SrCaO2 (space group R-3m), (10-17) surface, ending in half a plane of Ca over O; r2SCAN; surface relaxation Δz of the outer Ca atoms (relative to the slab center, outward positive) -0.09 Å
monoclinic HfO2 (space group P21/c), F on O's site next to a vacancy of Hf; PBE0 (remark: the host may rearrange around F_O–v_Hf(+1); the host may rearrange around v_Hf(0)); association energy for F_{O}^{+1} + V_{Hf}^{0} → (F_{O}–V_{Hf})^{+1} (energy released on pairing) 0.19 eV
lanthanum oxyiodide (LaOI) (space group P4/nmm, tetragonal), (001) surface plane, I termination above La, from the bulk band edges; r2SCAN+rVV10; ionization energy 6.78 eV
barium magnesium bismuth antimonide Ba2MgBiSb (space group Cmc2_1, orthorhombic), Li-on-Mg substitution (Li_{Mg}); DD-RSH-CAM; acceptor level (0/-1) above Ev 0.02 eV; acceptor level (0/-1) below Ec 1.23 eV
tetragonal yttrium phosphate, Mg-on-Y substitution (Mg_{Y}); r2SCAN with HSE06 band edges (remark: further charges may be stable); unpaired-electron count n_unp at a net charge of 0 1; unpaired-electron count n_unp at a net charge of -1 0.00
BaMo2O2(P2O7)2(010) (space group P2_1/c, monoclinic), a half layer of O termination above a half layer of O, MoP, O, O, O, O, P, O, O, Ba, O, O, P, O, O, O, O, MoP, 2 O, 2 O and MoP; r2SCAN+U; local magnetic moment of the topmost Mo atoms 0.40 μB
Y-Cu-Ag-In compound YCuAgIn (space group F-43m, cubic), (100) surface plane, YIn termination above CuAg and, on the other side, CuAg termination above YIn; r2SCAN; averaged surface energy E_surf 1.30 J m⁻²; half the trace of the mean surface stress tensor (tensile positive) 1.6 N/m
BaCuScS3 (space group Cmcm), Cu on Sc's site, in the growth that favours it most; r2SCAN with HSE06 band edges (remark: further charges may be stable); defect formation energy at mid-gap 0.73 eV
MgCdSi2P4(001) (space group I-4, tetragonal), a half layer of CdSi termination above 2 P; r2SCAN; averaged surface energy E_surf 1.12 J m⁻²; filled surface-state position with respect to the VB maximum 0.17 eV; offset of the empty surface band minimum below the bulk CBM 0.48 eV; half the trace of the mean surface stress tensor (tensile positive) 1.5 N/m
tantalum vanadium oxide TaVO4 (space group P2_1/c, monoclinic), (10-1) surface plane, 2 O termination above TaV, from the bulk band edges; r2SCAN+U; ionization energy 6.46 eV
Cd5TeS4(11-20) (space group R3m, rhombohedral), Cd5TeS4 termination above Cd5TeS4; r2SCAN+rVV10; isotropic part of the surface stress tensor (positive for tension) 0.3 N/m
cesium tellurate (Cs2TeO4) (space group Pnma, orthorhombic), (001) surface plane, Cs termination above 2 O, from the bulk band edges; HSE06; ionization energy 6.67 eV
wurtzite beryllium oxide (space group P6_3mc, hexagonal), Be vacancy next to the O vacancy (V_{Be}–V_{O}); HSE06 (remark: v_Be–v_O(-4) is lower with its parts further apart; v_Be–v_O(-4) may not be converged); transition level (-2/-4) above Ev 9.49 eV; transition level (-2/-4) below Ec 0.08 eV
calcium silver nitride Ca6Ag16N (space group Im-3m, cubic), (211) surface plane, a half layer of Ag termination above Ag; r2SCAN; WF 3.35 eV
barium magnesium fluoride Ba2Mg3F10 (space group C2/m, monoclinic), interstitial H (H_{i}); DD-RSH-CAM; transition level (+1/-1) above Ev 9.01 eV; transition level (+1/-1) below Ec 4.40 eV
magnesium ruthenium oxide MgRu2O6 (space group P4_2/mnm, tetragonal), (100) surface plane, 2 O termination above O; r2SCAN; E_surf 1.25 J m⁻²
cerium cobalt germanide CeCo2Ge2 (space group I4/mmm, tetragonal), (001) surface plane, Ce termination above Ge and, on the other side, Ge termination above 2 Co; r2SCAN; averaged surface energy E_surf 1.35 J m⁻²; half the trace of the mean surface stress tensor (tensile positive) 0.7 N/m
UO2(IO3)2 (space group P21/c), (010) surface, ending in O over I; r2SCAN; calculated surface band gap 2.61 eV
YB2C(201) (space group Pbam, orthorhombic), B termination above B and Y; r2SCAN; WF 2.99 eV
barium strontium oxide Ba2SrO3 (space group Fddd, orthorhombic), (102) surface plane, BaSrO2 termination above Ba2O2, from the bulk band edges; HSE06; ionization energy 3.91 eV
CuAu-I ordered InGaAs2 (space group P-4m2), Mg on Ga's site, in the growth that favours it most; r2SCAN+rVV10 with HSE06 band edges; ΔEf(q = 0) with the Fermi energy at the VBM 0.66 eV; ΔEf(q = -1) with the Fermi energy at the VBM 0.68 eV
YPdZn (space group Pnma), (001) surface, ending in Zn over Pd; r2SCAN; surface relaxation Δz of the outer Zn atoms (relative to the slab center, outward positive) -0.11 Å
Cu2CdSnSe2S2 (space group Fmm2, orthorhombic), interstitial H (H_{i}); r2SCAN with HSE06 band edges; donor level (+1/0) above Ev 0.85 eV; donor level (+1/0) below Ec 0.01 eV
LaY2ScSe6 (space group R3), (01-12) surface, ending in Se over Se and Y, from the bulk band edges; r2SCAN+rVV10; ionization energy 5.70 eV